Calculated properties

1. HfGeSe3 in R3m: TASK calculated bandgap 0.16 eV
2. HfAs2S2 in #166: HSE06 calculated bandgap 0.38 eV
3. Cs4Si4Te3Se7 in Cc: r²SCAN+rVV10 calculated bandgap 2.49 eV
4. Li8(NO3)6(O2) in P21/c: HSE06 calculated bandgap 1.53 eV
5. Li4Al2Ti5Nb4O25 in #36: HSE06 calculated bandgap 4.33 eV
6. SrLaAlHfO6 in #146: HSE06 calculated bandgap 6.11 eV
7. Zn3ZrTi2N6 in #33: r²SCANh calculated bandgap 3.44 eV
8. La2TaNbO2N4 in #31: HSE06 calculated bandgap 2.11 eV